The (10-12) surface of corundum-type Mg4Ta2O9 was studied in r2SCAN, where its surface energy σ equals 1.27 J m⁻².
hexagonal TiRe3N2 in P63/mmc, no. 194 was studied in r2SCAN, where its shear modulus equals 248 GPa and its tensile modulus equals 610 GPa.